Simulation summary

r²SCAN + spin-orbit coupling run on hexagonal Hf3Zr3MnSb2 [P-62m] finished: magnetic anisotropy constant = 1.14 MJ/m³, magnetic anisotropy energy = 1.4 meV per magnetic atom
r²SCAN shifted to the HSE06 gap run on CsCuSc2S4 [Cmcm] finished: refractive index at 589 nm (along a) = 2.92, refractive index at 589 nm (along b) = 2.65, refractive index at 589 nm (along c) = 3.05
r²SCAN+rVV10 run on monoclinic AgCdAlTe3 [Cm] finished: elastic constant (C11) = 75.4 GPa, elastic constant (C12) = 30.7 GPa, elastic constant (C13) = 36.3 GPa, elastic constant (C22) = 69.1 GPa, elastic constant (C23) = 37.1 GPa, elastic constant (C33) = 67.2 GPa
r²SCAN run on tetragonal Sc2Zr2BiSb [I4mm] finished: states at the Fermi level per eV per atom of its element (Sc 3d) = 1.47, states at the Fermi level per eV per atom of its element (Zr 4d) = 1.21, states at the Fermi level per eV per atom of its element (Bi 6s) = 0.010, states at the Fermi level per eV per atom of its element (Bi 6p) = 0.091, states at the Fermi level per eV per atom of its element (Sb 5s) = 0.011, states at the Fermi level per eV per atom of its element (Sb 5p) = 0.098
r²SCAN+rVV10 run on tetragonal HgBi2 [I4/mmm] finished: volume = 31.1 Å³/atom
r²SCAN run on hexagonal Ti4SnPN2 [P-6m2] finished: width of hyperbolic range = 0.00 eV, mean interband ε2 from 800 to 2500 nm = 34
r²SCAN shifted to the HSE06 gap run on monoclinic Li2Ca5F12 [C2/m] finished: refractive index at 589 nm (along b) = 1.43, refractive index at 589 nm (nearly perpendicular to the bc plane) = 1.44, refractive index at 589 nm (at 3° from c) = 1.45
r²SCAN run on monoclinic NaMnFeS3 [P21/m] finished: mean Bader basin volume (Na) = 9.7 Å³, mean Bader basin volume (Mn) = 11.2 Å³, mean Bader basin volume (Fe) = 11.5 Å³, mean Bader basin volume (S) = 29.6 Å³
r²SCAN + spin-orbit coupling run on half-Heusler YPdBi finished: valence spin splitting = 0.00 meV, conduction spin splitting = 33 meV, conduction spin splitting coefficient α = 0.57 eV Å
r²SCAN run on tetragonal MoNi12Zn3 [P4/mmm] finished: mean Bader basin volume (Mo) = 12.5 Å³, mean Bader basin volume (Ni) = 11.2 Å³, mean Bader basin volume (Zn) = 10.5 Å³
r²SCAN run on tetragonal HoTiSi [P4/nmm] finished: wavelength (dip in reflectance) = 720 nm, reflectance (dip in reflectance) = 42 %
r²SCAN+U run on Ac2AlVO6 [C2/m] finished: distance to the next valence band of its spin = 0.00 eV
r²SCAN run on NbV2Ga [P4/mmm] finished: nearest neighbours (Nb–V) = 2.71 Å, nearest neighbours (V–Ga) = 2.71 Å
r²SCAN run on tetragonal Ti2TaPd [P4/mmm] finished: states at Fermi level with spin-orbit coupling = 0.83 per eV per atom
r²SCAN+U run on cubic Rb2BiPuO6 [Fm-3m] finished: magnetic moment = 0.00 μB/atom
r²SCAN run on orthorhombic Pt5Sn [Cmmm] finished: bulk modulus = 237 GPa